Within DFT-LDA, neutral Li in an interstitial position (Li_i) in PtZrSi (space group F-43m) (24-atom supercell, referenced to the pure elements) (remark: doubtful: it includes the strain energy of another functional's geometry) is found to have a defect formation energy of 0.4 eV.

Within DFT (PBE), Al2Ga3P4As (space group R3m) (remark: doubtful) is found to have an electron effective mass of 0.12 m₀.

Within WC, GaIn3Te3Se (space group Immm) is found to have an average DOS within approximately ±0.4 eV of the Fermi level of 0.400 states/eV per atom.

The (11-20) face of GaCaGeH (space group P3m1) (d_slab = 10.4 Å) was studied in LAK, where its valence band maximum below the vacuum level equals 4.3 eV.